{"formula": "RbKPdBr2Cl2", "sg": "P2/m", "xc": "PET-MAD-S 1.6 (machine-learned potential)", "compression modulus [GPa]": 13}
{"formula": "Al4 As2 Bi1 N1", "sg": "I4̄", "xc": "DFT (LDA)", "compression modulus [GPa]": 83}
{"formula": "Ta8MnMo", "sg": "P-1", "xc": "DFT-PBEsol", "compression modulus [GPa]": 220}
{"formula": "BeCd2ZnSe4", "sg": "R3m", "xc": "DFT-PBEsol", "compression modulus [GPa]": 58}
{"formula": "ordered Hg₀.₇₅Zn₀.₂₅S", "sg": "R3m", "xc": "DFT-PBEsol", "compression modulus [GPa]": 63}
{"formula": "Al1 Nb1 V2", "sg": "I4/mmm", "xc": "PET-OMat-S (machine-learned potential)", "compression modulus [GPa]": 149}
{"formula": "Ba1 La2 Se3", "sg": "P3̄m1", "xc": "DFT-HSE06", "compression modulus [GPa]": 59}
{"formula": "Ti2VNi", "sg": "P4/mmm", "xc": "PET-OMat-S (machine-learned potential)", "compression modulus [GPa]": 140}
{"formula": "B1 In3 P4", "sg": "P4̄m2", "xc": "DFT-PBEsol", "compression modulus [GPa]": 80}
{"formula": "Ba1 Bi1 Hg1 Na1", "sg": "F4̄3m", "xc": "PET-MAD-S 1.6 (machine-learned potential)", "compression modulus [GPa]": 23}
{"formula": "Ca3SiO5", "sg": "P-43m", "xc": "DFT-HSE06", "compression modulus [GPa]": 109}
{"formula": "Sc2AlGa", "sg": "Fm-3m", "xc": "DFT-HSE06", "compression modulus [GPa]": 79}
{"formula": "Al1 In1 N3 Sc1", "sg": "P3m1", "xc": "DFT-PBEsol", "compression modulus [GPa]": 213}
{"formula": "RbNaZn2Bi2", "sg": "P-3m1", "xc": "PET-OMat-S (machine-learned potential)", "compression modulus [GPa]": 21}
{"formula": "ordered Sn₀.₅Si₂.₅N₄", "sg": "Pm", "xc": "PET-MAD-S 1.6 (machine-learned potential)", "compression modulus [GPa]": 190}
{"formula": "Ag2 Hg1 S3 Se1 Sn1", "sg": "Cm", "xc": "DFT-PBEsol", "compression modulus [GPa]": 58}
{"formula": "Ge1 Sb2 Se2 Te2", "sg": "R3̄m", "xc": "PET-OMat-S (machine-learned potential)", "compression modulus [GPa]": 54}
{"formula": "Ag1 Al6 Ba1", "sg": "P4/mmm", "xc": "DFT-PBEsol", "compression modulus [GPa]": 65}
{"formula": "Cu1 Ir2 Mo1", "sg": "P4/mmm", "xc": "DFT-PBEsol", "compression modulus [GPa]": 286}
{"formula": "MgTiIrAl", "sg": "F-43m", "xc": "DFT-r2SCAN", "compression modulus [GPa]": 162}
{"formula": "Al2 In2 S1 Se3", "sg": "Cm", "xc": "DFT (LDA)", "compression modulus [GPa]": 30}
{"formula": "Pd6 Sc1 Zr1", "sg": "P4/mmm", "xc": "PET-OMat-S (machine-learned potential)", "compression modulus [GPa]": 155}
{"formula": "B2 N1 P1", "sg": "Pmc2₁", "xc": "GFN1-xTB (tight binding)", "compression modulus [GPa]": 238}
{"formula": "Ag1 Au2 Sn1", "sg": "Pm", "xc": "DFT-PBEsol", "compression modulus [GPa]": 103}
{"formula": "Al2 Na1 Rb1 Si2", "sg": "P4mm", "xc": "PET-OMat-S (machine-learned potential)", "compression modulus [GPa]": 15}
{"formula": "Ga1 La1 Ni4", "sg": "Cmmm", "xc": "DFT-PBEsol", "compression modulus [GPa]": 144}
{"formula": "Au2 Br3 I1 Rb6", "sg": "C2", "xc": "PET-MAD-S 1.6+D3(BJ) (machine-learned potential)", "compression modulus [GPa]": 13}
{"formula": "K1 La1 Se2", "sg": "P6₃/mmc", "xc": "DFT-PBEsol", "compression modulus [GPa]": 34}
{"formula": "Cu1 Mo1 Pt2", "sg": "Pmmm", "xc": "PET-OMat-S (machine-learned potential)", "compression modulus [GPa]": 219}
{"formula": "B6 In1 Ti2", "sg": "R3̄m", "xc": "DFT-HSE06", "compression modulus [GPa]": 228}
{"formula": "Au1 Cu1 Zr2", "sg": "P4/mmm", "xc": "PET-OMat-S (machine-learned potential)", "remark": "doubtful: it relaxed to a cell whose proportions differ from the given one's by over 8%", "compression modulus [GPa]": 119}
{"formula": "Ca1 Mg1 N2 Rh2", "sg": "P4/mmm", "xc": "DFT-PBEsol", "compression modulus [GPa]": 130}